Simulation summary

crystal, system, theory, remark, result
CoO(EtCp) adsorbed on Co(0001), -, rev-vdW-DF2, -, shortest bond from adsorbate Co to surface Co 2.39 Å; shortest bond from adsorbate O to surface Co 1.90 Å; longest C-C bond length within the adsorbate 1.53 Å; longest Co-C bond length within the adsorbate 2.08 Å; Co-O bond length within the adsorbate 1.82 Å
Co(acac) adsorbed on Al/Co-terminated CoAl(110), acac: acetylacetonate, rev-vdW-DF2, the program warned about an electronic state, shortest bond from adsorbate Co to surface Co 2.24 Å; shortest bond from adsorbate Co to surface Al 2.43 Å; shortest bond from adsorbate C to surface Co 2.02 Å; shortest bond from adsorbate O to surface Al 1.96 Å; shortest bond from adsorbate O to surface Co 1.99 Å; longest C-C bond length within the adsorbate 1.51 Å